At the r2SCAN on HSE06 geometries level, the Mg_Ga-Al_Ga complex in monoclinic Ga₂O₃ (charge 0, spin 1/2, on the Ga site with 6 O at a mean 2.00 Å and the Ga site with 6 O at a mean 2.00 Å, about C1 symmetry, nucleus: Mg with 6 O at 1.97 to 2.17 Å, part of the defect, 2.17 Å from the atom with the most spin) (remark: the isotropic part lacks core polarization) shows an isotropic ²⁵Mg hyperfine coupling a of 1.83 MHz and an axial ²⁵Mg hyperfine coupling b (A∥ = a + 2b) of -0.17 MHz.

At the r2SCAN meta-GGA level, an O atom (bonded to 1 In and 2 Ga; 3.29 Å from the defect) at interstitial H (charge -1; as a hydroxyl; nearest metals Ga at 2.4 Å, In at 2.8 Å, Ga at 2.9 Å, Ga at 3.1 Å and Ga at 3.4 Å) in amorphous indium-gallium oxide (1:2 In:Ga) (remark: such values missed their lab check; a learned potential made the glass; metals trap two of the electrons, and in HSE06 such forms are almost never as stable as charge +1) shows a quadrupole coupling C_Q of ¹⁷O of 5.23 MHz and a field-gradient asymmetry η of 0.34.

At the HISS level, interstitial oxygen close to the interface of a HfO₂/SiO₂ bilayer on (001)-oriented Si₀.₇₅Ge₀.₂₅ biaxially strained to the Si lattice constant (6.6 Å into the Si0.75Ge0.25 from interface 4, the lower (001) face of Si0.75Ge0.25 against SiO2, bonded to 2 Si at charge 0) (remark: one site in one model; shallow levels aren't counted) shows a stable charge across the gap of Si0.75Ge0.25 of 0.00 e.

According to harmonic transition-state theory on RPBE//rev-vdW-DF2, HCOOH* → COOH* + H* on Cp-precovered Mo(110) (2.3 Cp/nm²) (cell cross-section 1.75 nm^2) (remark: the barrier may be too high, as the path starts above the reactants' lowest state) has a log10 of the forward rate constant in s⁻¹ (200 °C) of 12.6 and a log10 of the forward rate constant in s⁻¹ (300 °C) of 12.8.